Simulation summary

Compound	Space group	Case	Method	Result
rhombohedral barium titanate	-	CB electrons	HSE06 with spin–orbit coupling	maximum PF/τ at 300 K 19 ×10¹⁰ W/(m K² s); maximum PF/τ at 600 K 57 ×10¹⁰ W/(m K² s); maximum PF/τ at 900 K 90 ×10¹⁰ W/(m K² s)
MgSnTe2	R-3m	electrons	HSE06 with spin–orbit coupling	peak relaxation-time-normalized power factor at 300 K with S at least 100 μV K⁻¹ in absolute value 14 ×10¹⁰ W/(m K² s)